Calculated properties

1. Al2 N1 P1 in P3m1: PBEsol VRH shear modulus G 55.41 GPa, isotropic Young's modulus in the Voigt–Reuss–Hill (VRH) scheme 143.5 GPa, elastic modulus C$_{11}$ 185.1 GPa, elastic modulus C$_{12}$ 80.55 GPa, elastic modulus C$_{13}$ 68.71 GPa, elastic modulus C$_{33}$ 250.9 GPa
2. Ga5InAs6 in P3m1: PET-OMat-S (machine-learned potential) VRH shear modulus G 34.09 GPa, isotropic Young's modulus in the Voigt–Reuss–Hill (VRH) scheme 85.06 GPa, elastic modulus C$_{11}$ 105.8 GPa, elastic modulus C$_{12}$ 33.11 GPa, elastic modulus C$_{13}$ 27.43 GPa, elastic modulus C$_{33}$ 117.8 GPa
3. cesium hexafluorostannate(IV) in P$\bar{3}$m1: CHGNet 0.3.0 (machine-learned potential) VRH shear modulus G 7.22 GPa, isotropic Young's modulus in the Voigt–Reuss–Hill (VRH) scheme 19.32 GPa, elastic modulus C$_{11}$ 31.31 GPa, elastic modulus C$_{12}$ 15.39 GPa, elastic modulus C$_{13}$ 14.31 GPa, elastic modulus C$_{33}$ 28.22 GPa
4. N3 P1 Zr1 in Amm2: r2SCAN VRH shear modulus G 63.20 GPa, isotropic Young's modulus in the Voigt–Reuss–Hill (VRH) scheme 169.2 GPa, Poisson's ratio (Hill) 0.338, isotropic aggregate V$_P$ 8.300 km s⁻¹, transverse elastic wave velocity in the polycrystal 4.102 km s⁻¹
5. cubic perovskite barium titanium oxide: LDA VRH shear modulus G 124.7 GPa, isotropic Young's modulus in the Voigt–Reuss–Hill (VRH) scheme 308.0 GPa, elastic modulus C$_{11}$ 344.2 GPa, elastic modulus C$_{12}$ 118.6 GPa, elastic modulus C$_{44}$ 133.3 GPa; vs observed: Young's modulus = 120 GPa (cubic, ceramic, above Tc), C11 = 214 GPa (cubic), C12 = 140 GPa (cubic), C44 = 119 GPa (cubic); BaTiO3 (tetragonal, P4mm): shear modulus = 67 GPa (polycrystal, 293 K)
6. Ag3 Eu1 Li2 in Cmmm: SevenNet-0 (machine-learned potential) VRH shear modulus G 16.44 GPa, isotropic Young's modulus in the Voigt–Reuss–Hill (VRH) scheme 43.80 GPa, Poisson's ratio (Hill) 0.332, isotropic aggregate V$_P$ 3.192 km s⁻¹, transverse elastic wave velocity in the polycrystal 1.600 km s⁻¹, elastic-constant Debye temperature T$_D$ 193.4 K
7. Hf2 K1 La1 S6 in P4/mmm: r2SCAN (remark: doubtful: the cell is unstable against strain in DFT) VRH shear modulus G 38.61 GPa, isotropic Young's modulus in the Voigt–Reuss–Hill (VRH) scheme 100.2 GPa, elastic modulus C$_{11}$ 159.6 GPa, elastic modulus C$_{12}$ 34.00 GPa, elastic modulus C$_{13}$ 44.45 GPa, elastic modulus C$_{33}$ 178.4 GPa
8. Al5P3As2 in I-4m2: GFN1-xTB (tight binding) VRH shear modulus G 34.38 GPa, isotropic Young's modulus in the Voigt–Reuss–Hill (VRH) scheme 88.44 GPa, elastic modulus C$_{11}$ 122.8 GPa, elastic modulus C$_{12}$ 30.68 GPa, elastic modulus C$_{13}$ 53.84 GPa, elastic modulus C$_{33}$ 97.86 GPa
9. N2 Sc1 Y1 in P4/mmm: MACE-MPA-0 (machine-learned potential) VRH shear modulus G 142.6 GPa, isotropic Young's modulus in the Voigt–Reuss–Hill (VRH) scheme 339.8 GPa, elastic modulus C$_{11}$ 374.9 GPa, elastic modulus C$_{12}$ 79.07 GPa, elastic modulus C$_{13}$ 94.12 GPa, elastic modulus C$_{33}$ 368.5 GPa
10. inverse spinel cadmium orthostannate in Imma: r2SCAN VRH shear modulus G 41.43 GPa, isotropic Young's modulus in the Voigt–Reuss–Hill (VRH) scheme 112.9 GPa, energy per atom referenced to the Pbam structure 29.12 meV/atom, Poisson's ratio (Hill) 0.363, isotropic aggregate V$_P$ 5.294 km s⁻¹
11. C3 Si5 in P$\bar{4}$3m: LDA VRH shear modulus G 127.6 GPa, isotropic Young's modulus in the Voigt–Reuss–Hill (VRH) scheme 307.0 GPa, elastic modulus C$_{11}$ 298.7 GPa, elastic modulus C$_{12}$ 108.8 GPa, elastic modulus C$_{44}$ 155.6 GPa
12. Na1 S2 Zr1 in R3m: PET-OMat-S (machine-learned potential) VRH shear modulus G 30.11 GPa, isotropic Young's modulus in the Voigt–Reuss–Hill (VRH) scheme 77.02 GPa, elastic modulus C$_{11}$ 112.4 GPa, elastic modulus C$_{12}$ 37.19 GPa, elastic modulus C$_{13}$ 30.17 GPa, elastic modulus C$_{33}$ 104.3 GPa
13. Al1 Ga1 N3 Sc1 in P3m1: PET-OMAD-S (machine-learned potential) VRH shear modulus G 141.0 GPa, isotropic Young's modulus in the Voigt–Reuss–Hill (VRH) scheme 349.9 GPa, elastic modulus C$_{11}$ 453.4 GPa, elastic modulus C$_{12}$ 130.7 GPa, elastic modulus C$_{13}$ 91.98 GPa, elastic modulus C$_{33}$ 489.3 GPa
14. B2NP in P3m1: SevenNet-0 (machine-learned potential) VRH shear modulus G 79.49 GPa, isotropic Young's modulus in the Voigt–Reuss–Hill (VRH) scheme 214.5 GPa, elastic modulus C$_{11}$ 364.5 GPa, elastic modulus C$_{12}$ 270.4 GPa, elastic modulus C$_{13}$ 102.0 GPa, elastic modulus C$_{33}$ 460.4 GPa
15. Fe4 Mg1 Ni1 O8 in F$\bar{4}$3m: PET-OMat-S (machine-learned potential) VRH shear modulus G 72.27 GPa, isotropic Young's modulus in the Voigt–Reuss–Hill (VRH) scheme 142.7 GPa, elastic modulus C$_{11}$ 109.8 GPa, elastic modulus C$_{12}$ 14.64 GPa, elastic modulus C$_{44}$ 95.61 GPa, Poisson's ratio (Hill) -0.013
16. Mn1 Ni3 Pd1 Pt3 in P4mm: SevenNet-l3i5 (machine-learned potential) VRH shear modulus G 25.00 GPa, isotropic Young's modulus in the Voigt–Reuss–Hill (VRH) scheme 70.71 GPa, elastic modulus C$_{11}$ 229.6 GPa, elastic modulus C$_{12}$ 129.0 GPa, elastic modulus C$_{13}$ 113.3 GPa, elastic modulus C$_{33}$ 134.1 GPa